First-principles data

Compound & Symmetry & System & Theory & Valence band maximum below the vacuum level [eV] \\
\hline
Fr2RbSb & P63/mmc & (0001) surface, 12.0 Å film & DFT-PBEsol & 1.98 \\